Calculated properties

## SnSi5 (P21/m, no. 11), -1% biaxial strain parallel to (001)
GFN1-xTB (tight binding) results
energy difference ΔE with respect to the unstrained lattice: 2.172 meV atom⁻¹
mean in-plane stress (negative in compression): -1.498 GPa

## MoW3O12 (I4mm, no. 107), +2% uniaxial deformation along [110]
PET-OMat-S (machine-learned potential) results
energy difference ΔE with respect to the unstrained lattice: 3.793 meV atom⁻¹
axial stress under uniaxial loading (tensile positive): 4.234 GPa

## In2BrI (Cm, no. 8), (001)-plane biaxial strain: +2%, cell clamped out of plane
PET-OMAD-S (machine-learned potential) results
energy difference ΔE with respect to the unstrained lattice: 3.336 meV atom⁻¹
mean in-plane stress (negative in compression): 0.761 GPa

## Sn4PbS5 (I4/mmm, no. 139), +0.75% biaxial strain parallel to (001)
DFT (r2SCAN) results
energy difference ΔE with respect to the unstrained lattice: 1.313 meV atom⁻¹
mean in-plane stress (negative in compression): 1.139 GPa

## Te-I, -2.25% uniaxial deformation along [11-20]
DFT-PBE results
energy difference ΔE with respect to the unstrained lattice: 1.485 meV atom⁻¹
axial stress under uniaxial loading (tensile positive): -0.501 GPa

## VTa3O8 (P2/m, no. 10), (001)-plane biaxial strain: +2%, cell clamped out of plane
DFT-PBE results
remark: doubtful
energy difference ΔE with respect to the unstrained lattice: 11.47 meV atom⁻¹

## HfGeO4 (Cmmm), -2.4% biaxial strain in the (010) plane, other dimensions held
MACE-MPA-0 (machine-learned potential) results
energy difference ΔE with respect to the unstrained lattice: 25.20 meV atom⁻¹
mean in-plane stress (negative in compression): -15.96 GPa

## AgLaOS (P3m1, no. 156), shear strain of +4.5% between the [1-100] and [0001] directions
PET-OMat-S (machine-learned potential) results
energy difference ΔE with respect to the unstrained lattice: 1.194 meV atom⁻¹
shear stress τ: 0.391 GPa

## Ga3InO6 (Cm, no. 8), (010)-plane biaxial strain: +2%, cell clamped out of plane
SevenNet-l3i5 (machine-learned potential) results
energy difference ΔE with respect to the unstrained lattice: 9.118 meV atom⁻¹
mean in-plane stress (negative in compression): 5.879 GPa

## ZnMgO2 (C2/m, no. 12), -1.2% uniaxial deformation along [100]
DFT-PBEsol results
energy difference ΔE with respect to the unstrained lattice: 1.343 meV atom⁻¹
axial stress under uniaxial loading (tensile positive): -3.239 GPa

## ScGeSe2I (I-4m2, no. 119), (001)-plane biaxial strain: -2.4%, cell clamped out of plane
DFT-PBEsol results
energy difference ΔE with respect to the unstrained lattice: 9.859 meV atom⁻¹
mean in-plane stress (negative in compression): -2.368 GPa

## Mo2ZrO8, freestanding sheet, in-plane εxx = εyy = +0.5%
CHGNet 0.3.0+D3(BJ) (machine-learned potential) results
energy difference ΔE with respect to the unstrained lattice: 0.224 meV atom⁻¹
average in-plane stress (tensile positive): 0.254 N/m

## Sn2SSe (P4/mmm, no. 123), under uniaxial strain of +1.6% in the [100] direction, other dimensions fixed
DFT-PBE results
energy difference ΔE with respect to the unstrained lattice: 1.777 meV atom⁻¹
axial stress under uniaxial loading (tensile positive): 1.319 GPa

## Ni2EuGe2 (I4/mmm, no. 139), under uniaxial strain of -1.5% in the [110] direction, other dimensions fixed
SevenNet-l3i5 (machine-learned potential) results
energy difference ΔE with respect to the unstrained lattice: 1.662 meV atom⁻¹
axial stress under uniaxial loading (tensile positive): -2.110 GPa

## 51R-SiC (R3m, no. 160), (0001)-plane biaxial strain: +2%, cell clamped out of plane
Tersoff (force field) results
energy difference ΔE with respect to the unstrained lattice: 14.88 meV atom⁻¹
mean in-plane stress (negative in compression): 11.30 GPa

## Ru3Co (Imm2), +3% uniaxial strain along [010], other dimensions held
PET-OMat-S (machine-learned potential) results
energy difference ΔE with respect to the unstrained lattice: 17.44 meV atom⁻¹
axial stress under uniaxial loading (tensile positive): 13.84 GPa

## KLaO2 (R-3m), +3.6% biaxial strain in the (10-10) plane, other dimensions held
DFT-PBE results
energy difference ΔE with respect to the unstrained lattice: 21.33 meV atom⁻¹
mean in-plane stress (negative in compression): 4.601 GPa

## MnIr (P4/mmm, no. 123), +3% uniaxial deformation along [110]
MACE-MPA-0 (machine-learned potential) results
remark: doubtful: it relaxed to a cell whose proportions differ from the given one's by over 8%
energy difference ΔE with respect to the unstrained lattice: 5.717 meV atom⁻¹
axial stress under uniaxial loading (tensile positive): 3.721 GPa

## AlBiO3 (R3m, no. 160), +1.2% biaxial strain parallel to (0001)
revTPSS results
energy difference ΔE with respect to the unstrained lattice: 3.513 meV atom⁻¹
mean in-plane stress (negative in compression): 4.409 GPa

## SiGe (Pmm2, no. 25), (001)-plane biaxial strain: +2.4%, cell clamped out of plane
Tersoff (force field) results
energy difference ΔE with respect to the unstrained lattice: 14.52 meV atom⁻¹
mean in-plane stress (negative in compression): 4.328 GPa

## Mg2ZnO3 (P-3m1), +1.5% biaxial strain in the (0001) plane, other dimensions held
DFT-PBEsol results
energy difference ΔE with respect to the unstrained lattice: 5.010 meV atom⁻¹
mean in-plane stress (negative in compression): 5.868 GPa

## VTi4CN4 (R3m, no. 160), +0.75% biaxial strain parallel to (0001)
SevenNet-l3i5 (machine-learned potential) results
energy difference ΔE with respect to the unstrained lattice: 1.424 meV atom⁻¹
mean in-plane stress (negative in compression): 3.164 GPa

## CuP2SbSe6 (P-31c, no. 163), +1.6% biaxial strain parallel to (11-20)
PBE+D3(BJ) results
energy difference ΔE with respect to the unstrained lattice: 1.699 meV atom⁻¹
mean in-plane stress (negative in compression): 0.733 GPa

## PbCa3 (Pm-3m, no. 221), +2% biaxial strain parallel to (110)
PET-OMat-S (machine-learned potential) results
energy difference ΔE with respect to the unstrained lattice: 4.622 meV atom⁻¹
mean in-plane stress (negative in compression): 1.076 GPa

## rutile (TiO2), +2.25% biaxial strain parallel to (001)
DFT (LDA) results
energy difference ΔE with respect to the unstrained lattice: 11.89 meV atom⁻¹
mean in-plane stress (negative in compression): 8.389 GPa

## NaLiV2O6 (C2/c), +2% biaxial strain in the (001) plane, other dimensions held
DFT-PBEsol results
energy difference ΔE with respect to the unstrained lattice: 1.361 meV atom⁻¹
mean in-plane stress (negative in compression): 1.126 GPa

## zinc-blende AlAs (F-43m), -2.4% uniaxial strain along [001]
GFN1-xTB (tight binding) results
energy difference ΔE with respect to the unstrained lattice: 1.712 meV atom⁻¹
axial stress under uniaxial loading (tensile positive): -1.001 GPa

## Ge5Si3 (Cm, no. 8), -1% uniaxial deformation along [010]
SevenNet-0 (machine-learned potential) results
energy difference ΔE with respect to the unstrained lattice: 0.528 meV atom⁻¹
axial stress under uniaxial loading (tensile positive): -0.750 GPa

## Ge3Si3N8 (C2, no. 5), -1% uniaxial deformation along [001]
PET-OMAD-S (machine-learned potential) results
energy difference ΔE with respect to the unstrained lattice: 0.637 meV atom⁻¹
axial stress under uniaxial loading (tensile positive): -1.972 GPa

## thortveitite (Sc2Si2O7) (C2/m, no. 12), +1% biaxial strain parallel to (001)
DFT-PBE results
energy difference ΔE with respect to the unstrained lattice: 1.580 meV atom⁻¹
mean in-plane stress (negative in compression): 2.250 GPa

## Cu3Co5 (P-6m2, no. 187), +2.4% biaxial strain parallel to (0001)
SevenNet-l3i5 (machine-learned potential) results
energy difference ΔE with respect to the unstrained lattice: 13.21 meV atom⁻¹
mean in-plane stress (negative in compression): 7.713 GPa

## La2TaNbO8 (C2), -2.25% biaxial strain in the (100) plane
DFT-PBEsol results
energy difference ΔE with respect to the unstrained lattice: 9.881 meV atom⁻¹
mean in-plane stress (negative in compression): -5.218 GPa